{"compound": "gallium nitride (GaN)", "system": "Mn_{Ga}–O_{N} center, charge +1, spin 2, about Cs symmetry, nucleus: Ga with 4 N at 1.94 to 1.97 Å, 3.18 Å from the atom with the most spin, mean of 2 alike", "method": "HSE06 hybrid DFT", "remark": "the isotropic part lacks core polarization", "gallium-69 contact hyperfine constant [MHz]": 16.8, "Ga-69 dipolar hyperfine constant A_dip (A∥ = A_iso + 2A_dip) [MHz]": 1.21}
{"compound": "beta-gallium(III) oxide", "space_group": "#12", "system": "N_{O}–S_{O} center, charge 0, spin 1/2, on the O site with 3 Ga at a mean 1.91 Å and the O site with 3 Ga at a mean 1.87 Å, about C1 symmetry, nucleus: Ga with 1 N at 1.94 Å and 5 O at 1.95 to 2.14 Å, 1.94 Å from the atom with the most spin", "method": "DD-PBE0 on HSE06 geometries", "remark": "this charge is never the stable one; the isotropic part lacks core polarization", "gallium-69 contact hyperfine constant [MHz]": -113, "Ga-69 dipolar hyperfine constant A_dip (A∥ = A_iso + 2A_dip) [MHz]": 1.83}